gaseous SH(NEt2) (name: (diethylamido)hydridosulfur) was studied in binary-encounter-Bethe (BEB) theory on G0W0 levels//ωB97X-D3(BJ) (remark: not checked against measurements), where its electron energy at the peak of the ionization cross section equals 71 eV.
A gain peak (mostly the symmetric C-H stretch of CH3 bonded to N) in the infrared difference spectrum (after less before, reacting groups only, field normal to the surface, 20 cm-1 line width) of the step La-O-H* + Hf(NMe2)4 → La-O-Hf(NMe2)3* + HNMe2 (earlier: LaCp3 binds at O-H and loses Cp as CpH, then H2O replaces the grafted group's Cp with OH, releasing CpH (twice)) on α-cristobalite SiO2(101) with 4.9 single silanols per nm² (1.6 nm² cell) was studied in r2SCAN+rVV10 (remark: such values missed their lab check in r2SCAN+rVV10; other bonds also changed, which the equation doesn't show; the product may have lower forms), where its harmonic wavenumber equals 2934 cm-1.
An ordered monolayer of the sulfonic acid C12H26O3S (R-SO3H → RSO3* + H*, R = dodecyl, H* on a surface anion) on unfunctionalized AlN(10-10) (4.32 molecules/nm², 2 per cell) was studied in rev-vdW-DF2, where its number of gauche bonds in the tails equals 0 per cell, its mean number of bonds to the surface equals 1.5 per molecule and its mean bond length from the molecule's O to the surface's Al equals 1.85 Å.
Within r2SCAN ΔSCF, a Ga atom (neighbours O at 1.76, 1.82, 1.85 and 1.88 Å; nearest metal Ga at 3.05 Å; 2.88 Å from the defect) at an O vacancy (charge +2; the missing O was bonded to 2 Ga; nearest metals Ga at 2.7 Å, Ga at 2.7 Å, Ga at 2.9 Å, Ga at 2.9 Å and Ga at 3.4 Å) in indium gallium oxide (amorphous, 1 In per 5 Ga) (remark: not checked against measurements; a learned potential made the glass; includes a lasting rearrangement of the glass; without the cell's charged background, about 0.2 eV higher per unit of positive charge) is found to have a core-level Ga 2p binding-energy shift (relative to its element's mean in the defect-free film) of -0.45 eV.
A C atom (in C5H7O2; bonded to O and 2 C; one of 2 alike) of reacted acetylacetone (enol) (split into C5H7O2 (on Al) and H (on O)) on pristine surface of amorphous Al2O3 (0.90 nm⁻² coverage) was studied in r2SCAN ΔSCF on r2SCAN+rVV10 geometries (remark: one small patch, and a learned potential made the glass; other products may be lower; less sure, as electrons probably drifted into a level that the hole pulls down), where its core-level C 1s binding energy (from the vacuum level of the adsorbate-free surface, calibrated to one measured line) equals 293.33 eV.
Within r2SCAN, a freestanding 0.87-nm-thick (111)-oriented thin film of titanium silicide TiSi2 (Fddd, #70) (cell setting a shortest and c longest, 14 layers thick, Si termination top and bottom with the cut 0.28 Å above the next Si layer, ordered adsorbed F at 4.4 nm⁻² on the top side only, 300 K, current flowing along [1-10]) (remark: not checked against measurements) is found to have a ballistic conductance per width (Fermi level shifted by -0.2 eV) of 3.62 G₀/nm, a ballistic conductance per width (Fermi level shifted by -0.1 eV) of 3.90 G₀/nm, a ballistic conductance per width (Fermi level shifted by +0.1 eV) of 3.74 G₀/nm and a ballistic conductance per width (Fermi level shifted by +0.2 eV) of 2.95 G₀/nm.
An ordered monolayer of C6H6O (R-OH → RO* + ½ H2, R = phenyl) on bare W(110) (4.04 molecules per nm², 2 per cell) was studied in optB88-vdW on rev-vdW-DF2 geometries (remark: this kind of calculation missed its lab check; such changes were mostly too negative; noisy by about 0.05 eV; a ring has leant over, and binds through its carbons), where its change in work function on coating equals -1.17 eV.
Within r2SCAN, the F-for-O substitution in amorphous In-Ga oxide with 2 In to every 1 Ga (remark: a learned potential made the glass; not checked against measurements; the sites that gave a value needn't be typical; some of the neutral vacancies are shallow in r2SCAN, and may ionise in a larger cell) is found to have a standard deviation over sites of the Fermi level, counted upwards from the conduction band minimum, at which the ion takes two electrons and parts into a neutral O vacancy and a distant ion (charge +1) of 0.11 eV.
a ferroelectric Pca2_1 HfO2(001) film sandwiched between W(110) electrodes under short-circuit conditions (8 cation planes thick, bcc W strained to fit the film, abrupt single-domain model, polarization counted from cubic fluorite, with 1/2 O removed and 1/2 N added for each outermost cation at its top interface, at the top electrode) was studied in LDA on r2SCAN+rVV10 geometries (remark: the same calculation in r2SCAN+rVV10 missed its lab check; includes any change in the interface's bonding), where its change in the electron barrier on polarization switching (pointing away from the electrode minus toward it) equals 0.33 eV.
O on N's site with added H near the interface of Al2O3 on Al0.25Ga0.75N(0001) (3.6 Å from the Al2O3/Ga-face Al0.25Ga0.75N(0001) interface (interface 1), on the Al0.25Ga0.75N side) was studied in HISS (remark: one site in one model; the same calculation in HSE06 missed its lab check), where its transition level above valence band of Al0.25Ga0.75N (+2/0) equals 2.72 eV.
the surface step I2* → 2 I* over mixed Ni/Si-terminated NiSi(111) carrying 13.0 O per nm² (slab area 1.16 × 10⁻¹⁴ cm² per cell) was studied in RPBE//rev-vdW-DF2 (remark: the surface itself rearranges; the layer rearranges into a lower form than its reference; an adsorbed state may be short-lived; the layer has a lower arrangement that the search missed; counts from the reactant's rearranged layer; the top may be too high, as its layer is in a higher form than the reactant's; may include a further rebuilding of the surface; only an estimate, as no saddle converged), where its activation barrier from the adsorbed reactant equals 0.75 eV.
The γ-line for a rigid shift of 1/2[1-10] on the (111) plane of hafnium carbide HfC (Fm-3m, #225) was studied in RPBE on r2SCAN geometries (remark: not checked against measurements), where its unstable stacking fault energy (relaxed only along the normal) equals 3321 mJ/m².
Within r2SCAN, an O vacancy with 2 N replacing 2 neighboring O near the a-SiO2/a-InGaZnO4 interface (model 2) (2.3 Å deep in a-InGaZnO4, measured from interface 1) (remark: one site in one model; the glass itself may hold the carrier; involves a charge at which two N have bonded as N2 or its anion; the defect moves or rebonds away from this site; an unsure charge correction; its depth differs with its charge; the same calculation in HSE06 missed its lab check) is found to have a transition level above valence band of amorphous InGaZnO4 (+6/+5) of 1.34 eV.
Within binary-encounter-Bethe (BEB) theory on Hartree-Fock orbitals with an ωB97M-V threshold, gaseous GaCl2(dmp) (name: dichloro(3-dimethylaminopropyl)gallium) (remark: this method missed its lab check) is found to have a peak total electron-impact ionization cross section of 23.2 Å².
the aqueous cleavage of the Si-O bond of Si(OH)3-OAl(OH)2(H2O) (a cluster model of a silicate of Al) by water (helped by H3PO4) (3 further explicit waters, etchant at 1 mol/L, associative path) was studied in ωB97M-V/C-PCM//B3LYP-D4 (remark: this method missed its lab check; the change with temperature is unreliable; the metal has fewer neighbors than in many solids, so may react far more easily than its film; the metal may hold too few waters; forms with a further bridge, which can be much lower, were left out), where its log10 of the Eyring rate per bond in s⁻¹ (80 °C, 1 mol/L of etchant) equals -0.3.
A C atom (in C14H18Ru; bonded to H and 2 C, and to Ru of the surface; C-C 1.44 Å, C-surface Ru 2.26 Å; one of 2 alike) of reacted Ru(EtCp)2 (rearranged) on clean Ru(0001) surface (0.99 nm⁻² coverage) was studied in r2SCAN+rVV10 (remark: other products may be lower), where its bond length C-H equals 1.08 Å and its height above the adsorbate-free surface's top heavy atom equals 2.3 Å.